{"compound": "amorphous SiCN:H dielectric whose H atomic fraction is 39% (represented by Si36N22C28H54)", "system": "one Kr atom, solute at rest in its lowest-energy site in one amorphous cell, centred 2.17 Å from the nearest atom of the solute-free host, minimum solute–host separation r(Kr–H) = 2.80 Å", "method": "r2SCAN+rVV10", "remark": "the glass is a bond-switching model", "Bader effective charge of krypton [e]": 0.00, "Δr_max of the host atoms [Å]": 1.89, "strain energy of the glass network [eV]": 0.08}
{"compound": "Ir(111)-(2×2)-O (θ = 1/4, fcc sites)", "system": "C atom (in C2H5O; bonded to 2 H, O and C) of reacted Si(OEt)4 (split into C6H15O3Si (on Ir and O) and C2H5O (on Ir)), coverage = 0.98/nm2", "method": "RPBE ΔSCF on r2SCAN+rVV10 geometries", "remark": "its lab check passed, but had no case like this; other products may be lower", "C 1s core-level binding energy (CLBE, Fermi-level reference, aligned to one measured peak) [eV]": 284.75}
{"compound": "adsorbed CH3N(CH3)CH2C(CH3)O on Ni–Si-terminated NiSi(010) (lattice constants ordered b < a < c)", "method": "RPBE//rev-vdW-DF2", "remark": "the same calculation in rev-vdW-DF2 missed its lab check on binding energies", "harmonic ΔG_ads at 200 °C, 10 Pa [eV]": 0.50, "harmonic ΔG_ads at 300 °C, 10 Pa [eV]": 0.84, "harmonic ΔG_ads at 400 °C, 10 Pa [eV]": 1.17}
{"compound": "borophosphosilicate glass with three B and two P to 14 Si (modelled as Si28B6P4O75)", "system": "reaction P-O + H2 → P-H + H-O of one molecule with one P-O bond, at one 1.57 Å bond picked as typical, with the attacked P bonded to 4 O, and the leaving O to 1 P and 1 Si at an angle of 128° to the bond", "method": "PBE0-D3(BJ) on r2SCAN+rVV10 geometries", "remark": "barely checked against measurements; the glass is a bond-switching model; probably about 0.2 eV too low, to judge by coupled cluster on molecules; the highest of 2 saddles; the H passes by way of another atom; a higher saddle may lie on the way", "transition-state energy relative to the gas-phase molecule and pristine glass [eV]": 2.12, "ETS − E(lowest state of the molecule beside the bond) [eV]": 2.23}
{"compound": "amorphous HfO2 surface with an OH density of 6.7 nm⁻²", "system": "tetrakis(dimethylamido)hafnium adsorbed on a full inhibitor layer of trimethoxy(propyl)silane (bound by Si(nPr)(OMe)3 + H* → SiC5H13O2* + CH4O; 2.5 per nm²), less one molecule per cell,, supercell area of 1.19 nm²", "method": "ωB97M-V//r2SCAN+rVV10", "remark": "not checked against measurements; one patch of a glass that a learned potential made", "energy of molecular adsorption, with negative values meaning bound [eV]": -1.05}
{"compound": "GaN", "space_group": "F-43m", "system": "antiphase boundary on (110), after a lateral shift from the ideal structure", "method": "LDA on r2SCAN geometries", "remark": "not checked against measurements", "fault energy per unit area [mJ/m²]": 3440}
{"compound": "the gas-phase dissociative ionization e⁻ + Zr(OEt)3 → Zr(OEt)2⁺ + OEt + 2 e⁻", "method": "B2GP-PLYP-D3(BJ)//ωB97X-D3(BJ)", "remark": "not checked against measurements; a structure keeps a stray imaginary mode", "thermodynamic threshold (T = 0 K) [eV]": 10.83}
{"compound": "antipolar orthorhombic (Pbca) Hf0.5Zr0.5O2 with Ca on 6.25% of the cation sites and Nb on 12.5% of the cation sites", "system": "stress-free, one quasi-random Hf13Zr13Nb4Ca2O64 cell", "method": "r2SCAN+rVV10", "effective CN of Nb": 6.4, "average bond distance of Nb to its bonded neighbors [Å]": 2.043, "effective CN of Hf": 6.8, "average bond distance of Hf to its bonded neighbors [Å]": 2.133, "effective CN of Zr": 6.7, "average bond distance of Zr to its bonded neighbors [Å]": 2.144}
{"compound": "the aqueous equilibrium [Ag(C3H4N2)(H2O)2]⁺ ⇌ [Ag(C3H4N2)(OH)] + H2O + H⁺", "system": "ligand, in any protonation state: imidazole", "method": "PBE0-D3(BJ)/SMD//B3LYP-D4 with no outer waters and a literature proton hydration energy", "remark": "the same calculation in ωB97M-V/SMD missed its lab check; the method's mean absolute error on like measurements is 4.1 log units", "acidity constant pK_a at 25 °C": 9.9}
{"compound": "Si", "space_group": "Fd-3m", "system": "interstitial Ta at the 90° Shockley partial, Burgers vector 1/6⟨112⟩, line along ⟨110⟩, glide plane (111), core structure: glide set, with the double-period reconstruction, one defect per 15.4 Å of line", "method": "HSE06 on r2SCAN geometries", "remark": "the same calculation in r2SCAN missed its lab check", "defect–dislocation binding energy at EF = EV + 0.09 eV, positive for attraction [eV]": 0.49, "defect–dislocation binding energy at EF = EV + 0.97 eV, positive for attraction [eV]": 0.86}
{"compound": "m-ZrO2", "system": "Si at an interstitial site, Δμi = 0 for all elements, relative to the elemental phases", "method": "HSE06 hybrid DFT", "remark": "a lower state may be missing; not checked against measurements", "ΔHf (EF = E_VBM + Eg/2) [eV]": -0.54, "lowest-formation-energy charge state at midgap [e]": 4, "formation energy (charge +4, Fermi level at VBM) [eV]": -11.07, "formation energy (charge +2, Fermi level at VBM) [eV]": -4.13, "formation energy (charge 0, Fermi level at VBM) [eV]": 5.02}
{"compound": "polar orthorhombic (Pca21) ZrO2 with Gd on 6.25% of the cation sites and compensating vacancies on 1.56% of the O sites", "system": "(001) film at +1% biaxial strain, one quasi-random Zr30Gd2O63 cell, uniform polarization reversal with oxygen crossing the cation planes, through Pbcm", "method": "DFT (PBEsol)", "remark": "not checked against measurements", "energy barrier for polarization reversal [meV per formula unit]": 151.7, "ΔE between final and initial polarization states, E_final − E_initial, with dopants kept on their original sites [meV per formula unit]": 13.3, "spontaneous polarization Ps (half the switched charge along c) [μC cm⁻²]": 68.0}
{"compound": "an adatom of Bi on free-standing monolayer 1T-HfSe2", "method": "HSE06 hybrid DFT", "remark": "such values missed their lab check", "(+2/+1) defect level above the top of the valence band [eV]": 0.24, "(+2/+1) defect level below the bottom of the conduction band [eV]": 1.13, "(+2/+1) charge transition level relative to the vacuum level [eV]": -5.90, "(+1/0) defect level above the top of the valence band [eV]": 0.96, "(+1/0) defect level below the bottom of the conduction band [eV]": 0.40, "(+1/0) charge transition level relative to the vacuum level [eV]": -5.17}
{"compound": "interstitially H-doped Σ3 (111)[1-10] symmetric tilt GB in bcc Mo", "system": "0.17 nm² of GB area per H atom, stretched perpendicular to the GB plane at 0 K, in-plane lattice parameters fixed, bicrystal of 30 sites, 4.5 Å minimum width, GBs 14 Å apart, strain measured from the undoped bicrystal length, tension taken as positive", "method": "r2SCAN meta-GGA", "remark": "not fully relaxed", "tensile stress at 17.25% strain [GPa]": 21.2, "tensile stress at 18% strain [GPa]": 21.8}
{"compound": "non-crystalline In-Zn oxide of metal composition In:Zn = 1:3", "system": "O atom (bonded to 2 In and 2 Zn; 3.45 Å from the defect) at interstitial H (charge -1; as a hydroxyl; nearest metals Zn at 2.2 Å, In at 2.4 Å, Zn at 2.5 Å, In at 2.6 Å and Zn at 2.6 Å)", "method": "LAK on r2SCAN geometries", "remark": "such values missed their lab check; a learned potential made the glass; it may ionize in a larger cell; metals trap two of the electrons, and in HSE06 such forms are almost never as stable as charge +1; includes a lasting rearrangement of the glass; the sign means little, as η is near 1", "¹⁷O QCC (C_Q) [MHz]": -2.92}
{"compound": "two-atom system of uncharged Cs and Ir in free space", "system": "energy: CM frame, scattering: classical, potential: repulsive part, state: lowest found", "method": "scalar-relativistic LDA", "remark": "not checked against measurements", "momentum transfer cross-section σmt at a collision energy of 100 eV [Å²]": 5.58, "momentum transfer cross-section σmt at a collision energy of 300 eV [Å²]": 3.79, "momentum transfer cross-section σmt at a collision energy of 1000 eV [Å²]": 2.23, "momentum transfer cross-section σmt at a collision energy of 3000 eV [Å²]": 1.26}
{"compound": "CH3Cl on the (0001) surface of ruthenium", "method": "rev-vdW-DF2", "shortest interfacial Cl–Ru bond, adsorbate Cl to surface Ru [Å]": 2.48, "longest C–H bond in the adsorbed species [Å]": 1.10, "C–Cl bond distance in the adsorbate [Å]": 1.82}
{"compound": "gas-phase reaction Mo(NtBu)2(OtBu)2 → Mo(NtBu)2(OH)(OtBu) + Me2C=CH2", "method": "r2SCAN-D4//PBE0-D3(BJ)", "remark": "not checked against measurements", "reaction enthalpy change, ΔH_rxn (298 K) [kJ mol⁻¹]": 77.9}
{"compound": "the reaction cyclo[CH(O)CH2CH2CHCHCH2CH2CH]* → cyclo[CCH2CH2CH(O)CHCH2CH2CH]* + H* on Rh(111)", "method": "optB88-vdW//rev-vdW-DF2", "remark": "the same calculation in rev-vdW-DF2 missed its lab check", "forward activation barrier from the adsorbed reactant [eV]": 0.46}
{"compound": "elementary step AlHI* → AlI* + H* on the Al-terminated (110) surface of γ-TiAl", "method": "RPBE//rev-vdW-DF2", "remark": "this method puts whole depositions too far uphill", "reaction energy at infinite separation of the adsorbed species [eV]": -0.43}
{"compound": "hydroxylated α-Al2O3(0001), with 15.3 bridging OH per nm²", "system": "F atom (bonded to W) of intact adsorbed WF6, coverage 0.73 per nm²", "method": "r2SCAN ΔSCF on r2SCAN+rVV10 geometries", "remark": "not checked against measurements; a bond of the surface opens; less sure, as electrons probably drifted into a level that the hole pulls down", "F 1s core-electron binding energy shift (ΔCEBE) relative to F bound to W in an isolated WF6 molecule [eV]": -3.40, "final-state contribution to the F 1s core-level shift relative to F bonded to W in gas-phase WF6 [eV]": -1.30}
{"compound": "wurtzite AlN with Sr on 12.5% of the cation sites and Ti on 12.5% of the cation sites", "system": "stress-free, one quasi-random Al36Sr6Ti6N48 cell", "method": "HSE06 hybrid DFT", "remark": "the same calculation in r2SCAN+rVV10 missed its lab check", "εxx^∞ (x ⊥ c)": 4.83, "ε∞ (E ∥ c)": 5.00}
{"compound": "the gas-phase dissociation NiPr2 → CH3CHNCH(CH3)2 + CH3", "system": "parent molecule: diisopropylaminyl radical", "method": "r2SCAN-D4//ωB97X-D3(BJ)", "remark": "not checked against measurements", "BDE at 0 K [eV]": 0.79}
{"compound": "α-cristobalite SiO2(101) with 4.9 single silanols per nm²", "system": "ordered monolayer of the silanetriol C12H28O3Si (O-H* + R-Si(OH)3 → O-Si(OH)2R* + H2O, R = dodecyl), 2.45 molecules per nm², 1 per cell", "method": "rev-vdW-DF2", "remark": "this kind of calculation missed its lab check; such changes were mostly too negative; the silanes aren't cross-linked", "work function change upon coating (vacuum level shift, no band bending) [eV]": 0.22}